Simulation summary

HSE gives the C_Hf defect in monoclinic hafnium(IV) oxide a (+/0) level relative to the valence band maximum of 0.74 eV, a (+/0) level's depth below the conduction band minimum of 4.98 eV, a (0/2-) level relative to the valence band maximum of 4.31 eV, a (0/2-) level's depth below the conduction band minimum of 1.41 eV, a (2-/4-) level relative to the valence band maximum of 4.93 eV and a (2-/4-) level's depth below the conduction band minimum of 0.78 eV.
r2SCAN+rVV10 with HSE06 band edges predicts that the Se_Ge defect in In2GeSe in I-42d (optimal growth conditions for forming the defect) (remark: further charges may be stable) has a defect formation energy E^f for a mid-gap Fermi level of -0.28 eV.